Calculated properties

Within r2SCAN+rVV10, the band of the O-H stretch of weakly hydrogen-bonded OH bonded to Si (one mode per cell) at the reacting site after the step O-H* + Mo(NMe2)4 → O-Mo(NMe2)3* + HNMe2 on α-cristobalite SiO2(101) with 4.9 single silanols per nm² (1.6 nm² cell) (remark: such values missed their lab check in r2SCAN+rVV10; the product may have lower forms; rough for a hydrogen-bonded group) is found to have an anharmonic frequency (Morse estimate) of 3518 1/cm.
Within r2SCAN+rVV10, the band of the free N-H stretch of hydrogen-bonded NH2 bonded to Si (one mode per cell) at the reacting site after the step N-HfCl2(NH2)* + NH3 → N-HfCl(NH2)2* + HCl (earlier: HfCl4 binds at N-H and loses Cl as HCl, then NH3 replaces the grafted group's Cl with NH2, releasing HCl) on β-Si3N4(0001) with NH2 and NH coverages of 6.0 and 6.0 nm⁻² (1.5 nm² cell) (remark: such values missed their lab check in r2SCAN+rVV10; the product may have lower forms; rough for a hydrogen-bonded group) is found to have an anharmonic frequency (Morse estimate) of 3391 1/cm.